r2SCAN meta-GGA predicts that CuSrGe (P63/mmc) (+1.6% biaxial strain in the (11-20) plane) (remark: without LO-TO splitting) has a highest optical phonon frequency at Γ of 221 1/cm.
r2SCAN meta-GGA predicts that ordered Ga0.8Al0.2P0.8As0.2 (Imm2) (-1.6% biaxial strain in the (010) plane) has a minimum optical phonon frequency ω_min at the Γ point (imaginary modes negative) of 72.72 1/cm, a mean clamped-ion dielectric constant of 9.173 and a directionally averaged long-wavelength refractive index of 3.029.
HSE06 hybrid DFT predicts that NaSbSe2 (R-3m) has a calculated direct gap E_g,dir of 1.451 eV. Experimentally, NaSbSe2 (Fm-3m) has a band gap of 1.3 eV (298 K, approximate).
DFT-LDA gives Al4N3As (Cm) an electronic density of states near the Fermi level (within about 0.2 eV) of 0.053 states/eV per atom.
DFT-LDA gives Sr4SbTe2Cl (I4/mmm) a formation energy of -1.73 eV per atom.
r2SCAN meta-GGA predicts that BiCr2AgCl8 (I422) (remark: not the ground state; doubtful: two programs disagree under PBEsol) has a largest local spin magnetic moment μ_spin of 3.561 μB.
r2SCAN meta-GGA predicts that ScInPbCl6 (P312) (on the lattice of ScInPbBr6) (remark: without LO-TO splitting) has a highest optical phonon frequency at Γ of 250 1/cm.
r2SCAN+rVV10 predicts that MoTl6O12 (R-3) has an atomic volume of 13.4 Å³ per atom.